pristine (10$\bar{1}$0) face of GaN, ordered monolayer of the alcohol C18H38O (R-OH → RO* + H*, R = octadecyl, H* on a surface anion), areal density 4.06 nm⁻², 2-molecule supercell
functional: optB88-vdW on rev-vdW-DF2 geometries
remark: not checked against measurements
energy of reaction per attached molecule starting from the unfunctionalised substrate and the gas (negative if downhill): -4.61 eV

bare Pt(111) surface, ordered monolayer of the carboxylic acid C5H10O2 (R-COOH → RCOO* + ½ H2, R = butyl), areal density 3.75 nm⁻², 1-molecule supercell
functional: BEEF-vdW on rev-vdW-DF2 geometries
remark: not checked against measurements
energy of reaction per attached molecule starting from the unfunctionalised substrate and the gas (negative if downhill): -0.08 eV
bare-surface work function Φ$_0$: 5.92 eV

pristine (110) face of RuO$_2$, ordered monolayer of the thiol C18H38S (R-SH → RS* + H*, R = octadecyl, H* on a surface anion), areal density 2.55 nm⁻², 1-molecule supercell
functional: rev-vdW-DF2
remark: not checked against measurements; r2SCAN+rVV10's magnetism here may be an artefact; without spin, though the layer may be magnetic
energy of reaction per attached molecule starting from the unfunctionalised substrate and the gas (negative if downhill): -3.74 eV
ΔE$_{rxn}$ per unit area (vs uncoated surface + gas, negative if exothermic): -9.5 eV/nm²

4H-SiC(0001), with one OH on each top Si atom, ordered monolayer of the silanetriol C12H12O3Si (O-H* + R-Si(OH)3 → O-Si(OH)2R* + H2O, R = biphenyl-4-yl), 3.49 molecules per nm², 2 per cell
functional: r²SCAN+rVV10 on rev-vdW-DF2 geometries
remark: not checked against measurements; on the hexagonally stacked one of this polytype's two terraces; the silanes aren't cross-linked
energy of reaction per attached molecule starting from the unfunctionalised substrate and the gas (negative if downhill): -1.03 eV

clean anatase TiO$_2$(101) surface, ordered monolayer of the carboxylic acid C13H23F3O2 (R-COOH → RCOO* + H*, R = 12,12,12-trifluorododecyl, H* on a surface anion), areal density 3.45 nm⁻², 2-molecule supercell
functional: rev-vdW-DF2
remark: not checked against measurements
energy of reaction per attached molecule starting from the unfunctionalised substrate and the gas (negative if downhill): -2.24 eV
ΔE$_{rxn}$ per unit area (vs uncoated surface + gas, negative if exothermic): -7.7 eV/nm²

bare Rh(111) surface, ordered monolayer of the thiol C10H5F17S (R-SH → RS* + ½ H2, R = 1H,1H,2H,2H-perfluorodecyl), areal density 2.68 nm⁻², 1-molecule supercell
functional: rev-vdW-DF2
remark: not checked against measurements
energy of reaction per attached molecule starting from the unfunctionalised substrate and the gas (negative if downhill): -2.65 eV
ΔE$_{rxn}$ per unit area (vs uncoated surface + gas, negative if exothermic): -7.1 eV/nm²
bare-surface work function Φ$_0$: 5.45 eV

bare Au(111) surface, ordered monolayer of the amine C10H6F17N (R-NH2 → RNH2*, R = 1H,1H,2H,2H-perfluorodecyl), areal density 2.29 nm⁻², 1-molecule supercell
functional: rev-vdW-DF2
remark: not checked against measurements; without the herringbone reconstruction
energy of reaction per attached molecule starting from the unfunctionalised substrate and the gas (negative if downhill): -1.40 eV
ΔE$_{rxn}$ per unit area (vs uncoated surface + gas, negative if exothermic): -3.2 eV/nm²
bare-surface work function Φ$_0$: 5.47 eV

bare SnO$_2$(110) in the rutile structure, ordered monolayer of the carboxylic acid C12H22O2 (R-COOH → RCOO* + H*, R = undec-10-enyl, H* on a surface anion), areal density 4.66 nm⁻², 2-molecule supercell
functional: BEEF-vdW on rev-vdW-DF2 geometries
remark: not checked against measurements; sensitive to the slab's thickness; not every molecule is bonded to the surface; protons moved, so the layer isn't quite the equation's product
energy of reaction per attached molecule starting from the unfunctionalised substrate and the gas (negative if downhill): -2.12 eV